Simulation summary

According to HSE, NbTa9CoCa8Tl3RbSbO39 (P1, #1) has a calculated bandgap of 3.15 eV.

According to r²SCAN, Hf2ScBi6Rb7O18 (P-31m, #162) has a cell volume per atom of 20.8 Å^3/atom.

According to r²SCAN, the (211) facet of Bi2Zr (I4/mcm, #140) has a work function of 4.28 eV.

At the HSE06, as a correction to r2SCAN+rVV10 level, the (100) facet of Hf3PbSi4O16 (P-4m2, #115) shows a HSE06 ionization potential of 9.06 eV and a HSE06 electron affinity of the most stable surface of 5.53 eV.